Compound	Symmetry	Theory	E_f [eV/atom]
Ba₈Ta₁₆PoO₈₇P₁₆	C2	DFT (r2SCAN)	-2.90
CdHg₈PbTl₂K₄S₁₆	F222	DFT (r2SCAN)	-0.53